{"formula": "Al2N3Y", "sg": "P-3m1, no. 164", "xc": "PET-MAD-S 1.6 (machine-learned potential)", "energy of formation [eV/atom]": -1.42}
{"formula": "HfSrZn2", "sg": "P4/mmm, no. 123", "case": "uniaxially strained by +1% along [001]", "xc": "r2SCAN", "density of states within about 0.2 eV of the Fermi level [states/eV per atom]": 0.468}